Cs2ScAgCl6 (Fm-3m): theory against experiment

Lattice constant a
- calculated, r²SCAN: 10.46 Å
- calculated, PBE: 10.59 Å
- calculated, HSE06: 10.55 Å
- calculated, PBEsol: 10.32 Å
- lab: 10.452 Å (elpasolite (cubic K2NaAlF6 type), powder X-ray diffraction)